Crystal & Symmetry & System & Functional & Remark & Result \\
\hline
O vacancy in the near-interface region of SiO$_{2}$ on polar-face Al$_{0.25}$Ga$_{0.75}$N & - & within amorphous SiO$_{2}$, 1.0 Å from interface 1 (Al$_{0.25}$Ga$_{0.75}$N (0001), metal face, against SiO$_{2}$), site bound to 1 Al + 1 Si & HSE & one site in one model; a metastable level; includes a wider rearrangement of the stack; this method missed its lab check & defect transition level (+2/+1) above E$_{V}$ of Al$_{0.25}$Ga$_{0.75}$N 2.64 eV; (+2/+1) charge transition level below the CBM of Al$_{0.25}$Ga$_{0.75}$N 1.08 eV; Fermi level above the amorphous SiO$_{2}$ VBM at which charge states +2 and +1 have equal formation energy 3.64 eV; thermodynamic transition level (+2/+1), energy below the conduction band minimum of amorphous SiO$_{2}$ 3.83 eV \\
wurtzite ZnO & P63mc & Ag on Zn's site next to N on O's site, charge 0, spin 1, about C1 symmetry, nucleus: O with 3 Zn at 1.95 to 1.96 Å and 1 Ag at 2.15 Å, 3.57 Å from the atom with the most spin & r2SCAN on HSE06 geometries & the ground state is unsure & ¹⁷O quadrupole coupling constant -0.89 MHz; Voronoi spin population of the atom 0.131 electrons \\
H:InP(001)-2×2 & - & reaction In(CH3)3(g) + H* → In(CH3)2* + CH4(g) (exchange with a surface group; the molecule's C atom bonds to the surface group's H atom, and the rest of the molecule stays on the surface) at a surface P atom, 1 H/dimer, cell area 1.39 nm² & rev-vdW-DF2//r2SCAN+rVV10 & not checked against measurements & energy of reaction from isolated reactants to isolated products, at the best site identified -1.63 eV; reaction energy from separated reactants to adsorbed products, before desorption -1.76 eV; E$_{des}$ (product) 0.19 eV \\
4H-silicon carbide & P6$_{3}$mc & vacancy–aluminum defect pair (V$_{\mathrm{C}}$–Al$_{\mathrm{Si}}$), at the hexagonal C site and the quasi-cubic Si site, total magnetic moment 0 μB (charge +1) and 1 μB (charge 0), metastable state of charge +1 & HSE & such barriers missed their lab check, and real ones can be far lower & electron capture barrier from Marcus theory (initial charge state +1) 0.30 eV; classical h⁺ capture barrier (CCD curve crossing, q$_{initial}$ = 0) 1.24 eV; Marcus barrier for valence-band hole capture by the 0 charge state 1.25 eV \\
vacancy-compensated Pr-doped ZrO$_{2}$ in the antipolar Pbca structure, 18.8% Pr on cation sites, 4.69% V_O on O sites & - & cell and ions relaxed to zero stress, single Zr$_{26}$Pr$_{6}$O$_{61}$ SQS cell & GGA-PBEsol & not checked against measurements; 4f levels left out & calculated energy gap (counting any defect levels) 3.5 eV \\
tetragonal CuAl$_{2}$ (copper dialuminide) & I4/mcm & Ti randomly substituted for Al, 9% of Al sites, equivalent to 6.2 per 100 total lattice sites & GGA-PBEsol & - & shortest Ti–Ti distance 2.57 Å; shortest Ti–Cu distance 2.58 Å; shortest Ti–Al distance 2.63 Å; shortest Cu–Cu distance 2.35 Å; shortest Cu–Al distance 2.42 Å; shortest Al–Al distance 2.61 Å \\
rhombohedral Pb$_{2}$ZrTiO$_{6}$ (PZT 50/50) & R3m & vanadium dopant on a titanium site & r²SCAN & - & μ_V in the PAW sphere at defect charge state q = -2 2.26 μ_B \\
amorphous 1:1:4 indium-gallium-zinc oxide & - & Ga atom (bonded to 4 O; 3.69 Å from the defect) at interstitial H (charge +1; as a hydroxyl; nearest metals Zn at 2.4 Å, In at 2.5 Å, Zn at 2.5 Å, In at 2.6 Å and Zn at 2.7 Å) & HSE06 on r2SCAN geometries & such values missed their lab check; a learned potential made the glass; includes a lasting rearrangement of the glass & C_Q (e²qQ/h) of ⁷¹Ga -28.7 MHz \\
amorphous Hf2Si2O5N2 & - & reaction Hf-O + HBr → Hf-Br + H-O of one molecule with one Hf-O bond, at one 2.01 Å bond picked for a low transition state, with the attacked Hf bonded to 5 O and 1 N, and the leaving O to 1 Si and 2 Hf at angles of 94° and 162° to the bond, in the product & r2SCAN+rVV10 & a learned potential made the glass; other bonds change too; the molecule falls apart with no barrier & distance between the attacked Hf and the leaving O 2.51 Å; distance of the molecule's bromine atom from the attacked hafnium atom 2.77 Å; distance between the attacking molecule's bromine and the transferring hydrogen 3.03 Å; O···H distance (leaving atom to transferred atom) 0.98 Å \\
In-Y co-doped wurtzite AlN with 16.7% In and 16.7% Y on the cation sites & - & σ = 0, Al$_{32}$In$_{8}$Y$_{8}$N$_{48}$ SQS (one configuration), homogeneous P reversal, wurtzite → h-BN-like → inverted wurtzite & HSE06 on r2SCAN+rVV10 geometries & not checked against measurements & energy barrier for polarization reversal 257.6 meV per formula unit \\
amorphous 2:1:3 indium-gallium-zinc oxide & - & Zn atom (neighbours O at 2.01, 2.01 and 2.08 Å; H at 1.73 Å; nearest metal Zn at 3.05 Å; 1.73 Å from the defect) at an O vacancy holding one H (charge +1; as H on metal; the missing O was bonded to 2 In and 2 Zn; nearest metals Zn at 2.0 Å, In at 2.3 Å, In at 2.3 Å, Zn at 3.0 Å and Zn at 3.1 Å) & LAK ΔSCF on r2SCAN geometries & not checked against measurements; a learned potential made the glass; without the cell's charged background, about 0.2 eV higher per unit of positive charge & Zn 2p chemical shift in binding energy, referenced to the average of all Zn sites in the defect-free film 0.60 eV \\
2-atom Ta nanocluster on adsorbate-free beta-Si$_{3}$N$_{4}$(0001) & - & lowest-energy isomer identified, without surface reaction & GGA-PBEsol & the same calculation in r2SCAN+rVV10 missed its lab check; the surface is metastable, as it has a lower form; the flat form isn't level & excess energy per atom relative to the bulk metal 0.70 eV; binding energy per atom relative to free atoms (positive = bound) 8.23 eV \\